First-principles data

ZnAl5 [Cm] by r2SCAN meta-GGA → ρλ product along the least favorable axis 6.48 ×10⁻¹⁶ Ω m²
ScZr₃Co₂ [Pmc2₁] by r2SCAN meta-GGA → ρλ product along the least favorable axis 36.9 ×10⁻¹⁶ Ω m²
Li4TaO5 [I4/m] by r2SCAN meta-GGA → ρλ product along the least favorable axis 158 ×10⁻¹⁶ Ω m², degree of spin polarization of the current -100 %
Sc6MgAg5 [Immm] by r2SCAN meta-GGA → ρλ product along the least favorable axis 15.2 ×10⁻¹⁶ Ω m²
La6Co2Cu [Immm] by r2SCAN meta-GGA → ρλ product along the least favorable axis 33.4 ×10⁻¹⁶ Ω m²
Ce₂Ir₇ [R3̄m] by r2SCAN meta-GGA → ρλ product along the least favorable axis 24.4 ×10⁻¹⁶ Ω m², degree of spin polarization of the current -11 %
Ba2RhSbN [P4/mmm] by r2SCAN+rVV10 → ρλ product along the least favorable axis 80.8 ×10⁻¹⁶ Ω m²
Zr₈C₃O₂ [C2/m] by r2SCAN meta-GGA → ρλ product along the least favorable axis 39.2 ×10⁻¹⁶ Ω m²
Y₂Cu₄Zn₃Al [P4̄m2] by r2SCAN meta-GGA → ρλ product along the least favorable axis 17.5 ×10⁻¹⁶ Ω m²
Gd₃Ni₇B₂ [P6₃/mmc] by r2SCAN meta-GGA → ρλ product along the least favorable axis 25.3 ×10⁻¹⁶ Ω m², degree of spin polarization of the current 14 %
RhPt₃B₂ [C2/m] by r2SCAN meta-GGA → ρλ product along the least favorable axis 13.6 ×10⁻¹⁶ Ω m²
YPd₃As₂ [P3̄m1] by r2SCAN meta-GGA → ρλ product along the least favorable axis 15.9 ×10⁻¹⁶ Ω m²